Al on the Mg site (Al_Mg) in ordered Mg0.25Cd0.5Zn0.25Se (Amm2, #38) (1 of 4 replaced) was studied in r2SCAN, where its lattice constant a equals 4.218 Å, its lattice constant b equals 8.426 Å, its lattice constant c equals 12.01 Å, its mean distance from the doped site to its 4 nearest neighbours equals 2.427 Å and its change in volume per atom equals 0.461 %. The (100) surface of Ni2MnGa (I4/mmm) (5.7 Å film) was studied in PBE, where its net moment equals 1.1 μB/atom.